Simulation summary

| Crystal | Case | Theory | Remark | Result |
|---|---|---|---|---|
| gas-phase abstraction Pt(CH3COCHCOCH3)2 + O → Pt(CH3C(O)CHC(CH2)O)(CH3COCHCOCH3) + OH | acac: acetylacetonate | ωB97X-D3(BJ) | - | R_C–H (reacting bond in reactant 1) 1.10 Å; MBO(C–H) for the reacting bond in the first reactant 0.96; first reactant's Hirshfeld charge on platinum 0.34 e; q_Hirshfeld(C) at the reaction site in the first reactant -0.11 e |
| transition state of the gas-phase abstraction Mo(N(CH3)2)4 + CH3 → Mo(CH3NCH2)(N(CH3)2)3 + CH4 | doublet path | ωB97X-D3(BJ) | - | breaking C–H bond length 1.48 Å; MBO(C–H) for the breaking bond 0.37; bond-forming C···H distance 1.44 Å; Mayer bond order of the forming C-H bond 0.39 |
| reactant complex for gas-phase abstraction from W(CH3)6 by atomic hydrogen to give W(CH2)(CH3)5 and H2 | doublet | ωB97X-D3(BJ) | - | C–H distance (bond broken in the reaction) 1.10 Å; C–H Mayer BO (bond cleaved in the reaction) 0.96; hydrogen–hydrogen distance for the bond formed by the reaction 3.15 Å; MBO(H–H) for the bond made in the reaction 0.00 |
| the reactant complex of the gas-phase abstraction Ru(cymene)(tmm) + F → Ru(cyclo[C(C(CH3)2)CHCHC(CH3)CHCH])(tmm) + HF | doublet; cymene: p-cymene, tmm: trimethylenemethane | ωB97X-D3(BJ) | - | C–H distance (bond broken in the reaction) 1.10 Å; C–H Mayer BO (bond cleaved in the reaction) 0.93; r(F–H) for the bond made in the reaction 3.32 Å; MBO(F–H) for the bond formed during the reaction 0.00 |
| the gas-phase abstraction Pt(MeCp)(CH3)3 + O → Pt(MeCp)(CH2)(CH3)2 + OH | - | ωB97X-D3(BJ) | - | R_C–H (reacting bond in reactant 1) 1.10 Å; MBO(C–H) for the reacting bond in the first reactant 0.96; first reactant's Hirshfeld charge on platinum 0.49 e; q_Hirshfeld(C) at the reaction site in the first reactant -0.22 e |
| product complex of the gas-phase abstraction Co(acac)2 + O → Co(CH3C(O)CHC(CH2)O)(acac) + OH | sextet; acac: acetylacetonate | ωB97X-D3(BJ) | - | C–H distance (bond broken in the reaction) 5.71 Å; C–H Mayer BO (bond cleaved in the reaction) 0.00; r(O–H) for the bond made in the reaction 0.97 Å; MBO(O–H) for the bond formed during the reaction 0.96 |
| bimolecular gas-phase abstraction step O + Ti(CH3)Cl3 → Ti(CH2)Cl3 + OH | - | ωB97X-D3(BJ) | - | R_C–H (reacting bond in reactant 1) 1.10 Å; MBO(C–H) for the reacting bond in the first reactant 0.91; first reactant's Hirshfeld charge on titanium 0.45 e; first reactant's Hirshfeld charge on carbon -0.24 e |
| transition state of the gas-phase abstraction Rh(EtCp)(CO)2 + NH2 → Rh(cyclo[C(CH2CH2)CHCHCHCH])(CO)2 + NH3 | doublet path | ωB97X-D3(BJ) | - | breaking C–H bond length 1.31 Å; MBO(C–H) for the breaking bond 0.57; bond-forming N···H distance 1.29 Å; Mayer bond order of the forming N-H bond 0.52 |
| product complex for the gas-phase abstraction reaction Al(CH3)2Cl + O → Al(CH2)(CH3)Cl + OH | triplet | ωB97X-D3(BJ) | - | C–H distance (bond broken in the reaction) 4.00 Å; C–H Mayer BO (bond cleaved in the reaction) 0.00; r(O–H) for the bond made in the reaction 0.96 Å; MBO(O–H) for the bond formed during the reaction 0.94 |
| transition state of the gas-phase abstraction Ni(Me-amd)2 + H → Ni(CH3NC(CH3)NCH2)(Me-amd) + H2 | doublet path; Me-amd: N,N'-dimethylacetamidinate | ωB97X-D3(BJ) | spin-contaminated | breaking C–H bond length 1.64 Å; MBO(C–H) for the breaking bond 0.29; incipient H–H bond length 0.94 Å; Mayer bond order for the newly forming hydrogen–hydrogen bond 0.53 |
| the reactant complex of the gas-phase oxidative addition Ru(Me-amd)2(CO) + CH4 → RuH(Me-amd)2(CH3)(CO) | singlet; Me-amd: N,N'-dimethylacetamidinate | ωB97X-D3(BJ) | - | C–H distance (bond broken in the reaction) 1.10 Å; C–H Mayer BO (bond cleaved in the reaction) 0.93; r(Ru–C) for the bond made in the reaction 2.73 Å; MBO(Ru–C) for the bond formed during the reaction 0.14; r(Ru–H) for the bond made in the reaction 2.32 Å; MBO(Ru–H) for the bond formed during the reaction 0.06 |
| the gas-phase abstraction Sn(CH3)4 + H → Sn(CH2)(CH3)3 + H2 | - | ωB97X-D3(BJ) | - | R_C–H (reacting bond in reactant 1) 1.10 Å; MBO(C–H) for the reacting bond in the first reactant 0.95; first reactant's Hirshfeld charge on tin 0.52 e; q_Hirshfeld(C) at the reaction site in the first reactant -0.26 e |
| formation of Ta(CH2)(CH3)2Cl2 and H2O from Ta(CH3)3Cl2 and OH via gas-phase abstraction | - | ωB97X-D3(BJ) | - | R_C–H (reacting bond in reactant 1) 1.10 Å; MBO(C–H) for the reacting bond in the first reactant 0.93; first reactant's Hirshfeld charge on tantalum 0.68 e; q_Hirshfeld(C) at the reaction site in the first reactant -0.27 e |
| the transition state of the gas-phase oxidative addition CoH(PF3)3 + CH4 → CoH2(CH3)(PF3)3 | singlet path | ωB97X-D3(BJ) | - | breaking C–H bond length 1.68 Å; MBO(C–H) for the breaking bond 0.29; bond-forming Co···C distance 2.06 Å; Mayer bond order of the forming Co-C bond 0.74; bond-forming Co···H distance 1.45 Å; Mayer bond order of the forming Co-H bond 0.62 |
| transition state of the gas-phase abstraction Ru(chd)(CO)3 + O → Ru(cyclo[CH2CHCHCHCHCH])(CO)3 + OH | triplet path; chd: 1,3-cyclohexadiene | ωB97X-D3(BJ) | - | breaking C–H bond length 1.25 Å; MBO(C–H) for the breaking bond 0.60; bond-forming O···H distance 1.26 Å; Mayer bond order of the forming O-H bond 0.39 |
| gas-phase abstraction Ni(Me-amd)2 + CH3 → Ni(CH3NC(CH3)NCH2)(Me-amd) + CH4 | Me-amd: N,N'-dimethylacetamidinate | ωB97X-D3(BJ) | - | R_C–H (reacting bond in reactant 1) 1.11 Å; MBO(C–H) for the reacting bond in the first reactant 0.95; first reactant's Hirshfeld charge on nickel 0.18 e; q_Hirshfeld(C) at the reaction site in the first reactant -0.07 e |
| the gas-phase abstraction MoH2(EtCp)2 + OH → MoH2(cyclo[C(CH2CH2)CHCHCHCH])(EtCp) + H2O | - | ωB97X-D3(BJ) | - | R_C–H (reacting bond in reactant 1) 1.10 Å; MBO(C–H) for the reacting bond in the first reactant 0.97; first reactant's Hirshfeld charge on molybdenum 0.35 e; q_Hirshfeld(C) at the reaction site in the first reactant -0.12 e |
| Co(tmeda)Cl2 + Cl → Co(CH3N(CH2)CH2CH2N(CH3)CH3)Cl2 + HCl (gas-phase abstraction) | tmeda: tetramethylethylenediamine | ωB97X-D3(BJ) | - | R_C–H (reacting bond in reactant 1) 1.10 Å; MBO(C–H) for the reacting bond in the first reactant 0.95; first reactant's Hirshfeld charge on cobalt 0.26 e; q_Hirshfeld(C) at the reaction site in the first reactant -0.06 e |